Computed values

Si0.57C0.291N0.139:H glass (21 at.% H, ρ = 2.408 g/cm³) by r2SCAN+rVV10 (remark: a learned potential made the glass) → κ_min (Cahill-Pohl, 300 K) 1.5 W m-1 K-1, high-temperature minimum thermal conductivity (Cahill model) 2.1 W m-1 K-1, longitudinal acoustic (LA) sound velocity vLA 8.72 km/s, transverse sound velocity 5.32 km/s
HfZrLaYOx glass (Hf:Zr:La:Y = 56:20:19:5) by r2SCAN+rVV10 (remark: a learned potential made the glass) → κ_min (Cahill-Pohl, 300 K) 0.88 W m-1 K-1, high-temperature minimum thermal conductivity (Cahill model) 0.97 W m-1 K-1, longitudinal acoustic (LA) sound velocity vLA 4.83 km/s, transverse sound velocity 2.45 km/s
amorphous Zr70Pb30 oxide by r2SCAN+rVV10 (remark: a learned potential made the glass) → κ_min (Cahill-Pohl, 300 K) 0.76 W m-1 K-1, high-temperature minimum thermal conductivity (Cahill model) 0.82 W m-1 K-1, longitudinal acoustic (LA) sound velocity vLA 4.28 km/s, transverse sound velocity 2.27 km/s
As–Se–S glass (25 at.% As, 70 at.% Se and 5 at.% S) by r2SCAN+rVV10 (remark: a learned potential made the glass; its conductivities tend to be high) → κ_min (Cahill-Pohl, 300 K) 0.25 W m-1 K-1, high-temperature minimum thermal conductivity (Cahill model) 0.25 W m-1 K-1, longitudinal acoustic (LA) sound velocity vLA 2.10 km/s, transverse sound velocity 1.09 km/s
Si0.47C0.53:H glass (34 at.% H, ρ = 1.958 g/cm³) by r2SCAN+rVV10 (remark: a learned potential made the glass) → κ_min (Cahill-Pohl, 300 K) 1.5 W m-1 K-1, high-temperature minimum thermal conductivity (Cahill model) 2.0 W m-1 K-1, longitudinal acoustic (LA) sound velocity vLA 8.00 km/s, transverse sound velocity 5.04 km/s
Ga–Sb–Te glass (23 at.% Ga, 30 at.% Sb and 47 at.% Te) by r2SCAN+rVV10 (remark: a learned potential made the glass; its conductivities tend to be high) → κ_min (Cahill-Pohl, 300 K) 0.29 W m-1 K-1, high-temperature minimum thermal conductivity (Cahill model) 0.29 W m-1 K-1, longitudinal acoustic (LA) sound velocity vLA 2.55 km/s, transverse sound velocity 1.43 km/s
SiZrBOx glass (Si:Zr:B = 75:17:8) by r2SCAN+rVV10 (remark: a learned potential made the glass; the cells have voids) → κ_min (Cahill-Pohl, 300 K) 0.95 W m-1 K-1, high-temperature minimum thermal conductivity (Cahill model) 1.1 W m-1 K-1, longitudinal acoustic (LA) sound velocity vLA 5.26 km/s, transverse sound velocity 3.11 km/s
Ge–Si–Se glass (33 at.% Ge, 34 at.% Si and 33 at.% Se) by r2SCAN+rVV10 (remark: a learned potential made the glass; its conductivities tend to be high) → κ_min (Cahill-Pohl, 300 K) 0.53 W m-1 K-1, high-temperature minimum thermal conductivity (Cahill model) 0.56 W m-1 K-1, longitudinal acoustic (LA) sound velocity vLA 3.96 km/s, transverse sound velocity 2.28 km/s